1. monoclinic ZrO2 [P21/c], W on Zr's site, in its lowest form at each charge: DFT-r2SCAN (remark: the supercell may bias an open shell's anisotropy; not checked against measurements) lowest principal value of the force dipole tensor at defect charge q = 0 (positive when it dilates the crystal) -5.9 eV, intermediate eigenvalue of the elastic dipole tensor in charge state 0 (positive for lattice expansion) -5.4 eV, P1 in the 0 charge state (elastic dipole principal values ordered P1 ≥ P2 ≥ P3, positive for dilatation of the crystal) -2.3 eV
2. wurtzite AlN [P63mc], B on Al's site next to interstitial H, in its lowest form at each charge: DD-r2SCAN (remark: not checked against measurements) lowest principal elastic dipole moment at charge +1 and EF = Ev (positive sign: defect expands the lattice) -13.1 eV, median eigenvalue of Pij for q = +1 and EF = Ev (positive = lattice expansion) -6.6 eV, highest elastic dipole principal value for the defect with charge +1, Fermi level at the top of the valence band (expansion positive) 5.9 eV
3. zinc-blende AlAs [F-43m], vacancy of Al next to a vacancy of As, in its lowest form at each charge: DD-r2SCAN (remark: not checked against measurements) lowest principal value of the force dipole tensor at defect charge q = 0 (positive when it dilates the crystal) -3.2 eV, intermediate eigenvalue of the elastic dipole tensor in charge state 0 (positive for lattice expansion) 1.9 eV, P1 in the 0 charge state (elastic dipole principal values ordered P1 ≥ P2 ≥ P3, positive for dilatation of the crystal) 1.9 eV
4. anatase TiO₂, N_O-N_O associate, most stable configuration of each charge state: DFT-HSE06 (remark: not checked against measurements) lowest principal elastic dipole moment at charge +2 and EF = Ev (positive sign: defect expands the lattice) 7.8 eV, median eigenvalue of Pij for q = +2 and EF = Ev (positive = lattice expansion) 15.1 eV, highest elastic dipole principal value for the defect with charge +2, Fermi level at the top of the valence band (expansion positive) 22.5 eV
5. 4H-SiC [P6₃mc, #186], Hᵢ defect, most stable configuration of each charge state: DFT-r2SCAN (remark: not checked against measurements) lowest principal elastic dipole moment at charge +1 and EF = Ev (positive sign: defect expands the lattice) -0.1 eV, median eigenvalue of Pij for q = +1 and EF = Ev (positive = lattice expansion) 1.9 eV, highest elastic dipole principal value for the defect with charge +1, Fermi level at the top of the valence band (expansion positive) 7.2 eV
6. cubic diamond (C), Se_C defect, most stable configuration of each charge state: DD-r2SCAN lowest principal value of the force dipole tensor at defect charge q = 0 (positive when it dilates the crystal) 15.0 eV, intermediate eigenvalue of the elastic dipole tensor in charge state 0 (positive for lattice expansion) 49.8 eV, P1 in the 0 charge state (elastic dipole principal values ordered P1 ≥ P2 ≥ P3, positive for dilatation of the crystal) 49.8 eV
7. diamond-cubic Ge [Fd-3m], Te on Ge's site next to a vacancy of Ge, in the lowest form on its migration path: DFT-PBEsol (remark: the same calculation in r2SCAN missed its lab check) lowest principal elastic dipole moment at charge -2 and EF = Ev (positive sign: defect expands the lattice) -4.4 eV, median eigenvalue of Pij for q = -2 and EF = Ev (positive = lattice expansion) -4.1 eV, highest elastic dipole principal value for the defect with charge -2, Fermi level at the top of the valence band (expansion positive) -4.1 eV
8. body-centered cubic Mo, Nᵢ defect, in the energetically most favorable arrangement on its migration route: DFT-r2SCAN (remark: the same calculation in PBEsol missed its lab check) lowest principal value of the force dipole tensor (positive when it dilates the crystal) 6.6 eV, intermediate eigenvalue of the elastic dipole tensor (positive for lattice expansion) 6.6 eV, largest principal value of the elastic dipole tensor (positive for lattice expansion) 26.9 eV
9. alpha-Al₂O₃, Hᵢ-Hᵢ associate, most stable configuration of each charge state: DFT-HSE06 (remark: not checked against measurements) lowest principal value of the force dipole tensor at defect charge q = 0 (positive when it dilates the crystal) 5.4 eV, intermediate eigenvalue of the elastic dipole tensor in charge state 0 (positive for lattice expansion) 8.2 eV, P1 in the 0 charge state (elastic dipole principal values ordered P1 ≥ P2 ≥ P3, positive for dilatation of the crystal) 9.1 eV
10. β-Ga₂O₃, Ni_Ga defect, most stable configuration of each charge state: DD-r2SCAN (remark: the supercell may bias an open shell's anisotropy; not checked against measurements) lowest principal value of the force dipole tensor at defect charge q = 0 (positive when it dilates the crystal) -4.7 eV, intermediate eigenvalue of the elastic dipole tensor in charge state 0 (positive for lattice expansion) -3.5 eV, P1 in the 0 charge state (elastic dipole principal values ordered P1 ≥ P2 ≥ P3, positive for dilatation of the crystal) 0.9 eV
11. diamond cubic Si [Fd3̄m, #227], Oᵢ-Oᵢ associate, most stable configuration of each charge state: DFT-HSE06 lowest principal value of the force dipole tensor at defect charge q = 0 (positive when it dilates the crystal) 4.8 eV, intermediate eigenvalue of the elastic dipole tensor in charge state 0 (positive for lattice expansion) 12.1 eV, P1 in the 0 charge state (elastic dipole principal values ordered P1 ≥ P2 ≥ P3, positive for dilatation of the crystal) 19.7 eV
12. wurtzite GaN [P63mc], Ge on Ga's site next to O on N's site, in its lowest form at each charge: DFT-HSE06 (remark: the pair may not be bound; not checked against measurements) lowest principal elastic dipole moment at charge +2 and EF = Ev (positive sign: defect expands the lattice) -2.0 eV, median eigenvalue of Pij for q = +2 and EF = Ev (positive = lattice expansion) 3.4 eV, highest elastic dipole principal value for the defect with charge +2, Fermi level at the top of the valence band (expansion positive) 3.4 eV
13. cubic In₂O₃, C_O-F_O associate, most stable configuration of each charge state: DD-r2SCAN (remark: not checked against measurements) lowest principal elastic dipole moment at charge +1 and EF = Ev (positive sign: defect expands the lattice) -0.5 eV, median eigenvalue of Pij for q = +1 and EF = Ev (positive = lattice expansion) 6.0 eV, highest elastic dipole principal value for the defect with charge +1, Fermi level at the top of the valence band (expansion positive) 18.0 eV
14. wurtzite ZnO, Cu_Zn-Vac_Zn associate, most stable configuration of each charge state: DD-r2SCAN (remark: not checked against measurements) lowest principal elastic dipole moment at charge -2 and EF = Ev (positive sign: defect expands the lattice) -0.8 eV, median eigenvalue of Pij for q = -2 and EF = Ev (positive = lattice expansion) 1.7 eV, highest elastic dipole principal value for the defect with charge -2, Fermi level at the top of the valence band (expansion positive) 2.2 eV
15. zinc-blende SiGe [F4̄3m, #216], Ga_Si-Vac_Si associate, ordered alloy, ground-state structure in each charge state: DD-r2SCAN (remark: not checked against measurements) lowest principal value of the force dipole tensor at defect charge q = 0 (positive when it dilates the crystal) -12.0 eV, intermediate eigenvalue of the elastic dipole tensor in charge state 0 (positive for lattice expansion) -3.6 eV, P1 in the 0 charge state (elastic dipole principal values ordered P1 ≥ P2 ≥ P3, positive for dilatation of the crystal) 2.8 eV
16. InGaZnO₄ [P2/m, #10], Sn_Ga-Fᵢ associate, cation-ordered structure, lowest-energy configuration for each charge state: DD-r2SCAN (remark: not checked against measurements) lowest principal value of the force dipole tensor at defect charge q = 0 (positive when it dilates the crystal) 13.4 eV, intermediate eigenvalue of the elastic dipole tensor in charge state 0 (positive for lattice expansion) 18.1 eV, P1 in the 0 charge state (elastic dipole principal values ordered P1 ≥ P2 ≥ P3, positive for dilatation of the crystal) 19.1 eV